According to optB88-vdW//rev-vdW-DF2, adsorbed CHCCHCC on Al-terminated NiAl(100) (remark: the same calculation in rev-vdW-DF2 missed its lab check) has a formation energy ΔE_f with respect to gaseous CH₄ and H₂ of 5.79 eV.
At the r2SCAN+rVV10 level, the oxygen interstitial (O_i) in the vicinity of the monolayer WSe₂/a-HfO₂ interface (0.2 Å into the monolayer WSe2 from interface 1, bonded to 1 Hf + 1 Se at charge 0, bonded to 3 Hf at charge -2, Fermi level at the VBM of monolayer WSe2, against O2 molecules) (remark: one site in one model; not checked against measurements) shows a formation energy, charge state 0 of -0.94 eV and a formation energy, charge state -1 of -0.11 eV.